Calculations on Si on W's site in W (Im-3m) with r2SCAN (remark: the same calculation in PBEsol missed its lab check) yield a V_rel of -3.2 Å^3, a strain derivative of the formation energy under tensile biaxial strain in the (110) plane of 77 meV/% and a strain derivative of the defect formation energy under uniaxial tension along [100] of 30 meV/%.

With PBEsol, we obtain for wz-AlN:Mg,Ge with 12.5% Mg and 12.5% Ge as percentages of all cation sites (zero stress, one Al₃₆Mg₆Ge₆N₄₈ special quasirandom structure (SQS)) (remark: the same calculation in r2SCAN+rVV10 missed its lab check) an optical dielectric constant normal to the c-axis of 4.77 and an out-of-plane optical dielectric constant (parallel to c) of 5.02.

With PBEsol on HSE06 geometries, we obtain for substitutional tin next to interstitial silicon in diamond cubic elemental silicon (charge +1, spin 1/2, about Cs symmetry, nucleus: Si with 3 Si at 2.33 to 2.34 Å and 1 Sn at 2.53 Å, 4.7 Å from the atom with the most spin) (remark: this charge is never the stable one; the isotropic part lacks core polarization) a Fermi-contact hyperfine coupling a for silicon-29 of -34.3 MHz and an axial spin-dipolar term b of the ²⁹Si A-tensor (A∥ = a_iso + 2b) of -1.38 MHz.

With r2SCAN-D4 on a saddle from the learned potential OrbMol-v2, we obtain for the addition reaction MoOCl₄ + BH₃ → MoH(BH₂O)Cl₄ in the gas phase (remark: not checked against measurements; DFT didn't confirm this saddle) a ΔEel(separated reactants → TS) for step 2 of 2 on the singlet potential energy surface of -15.3 kJ mol⁻¹.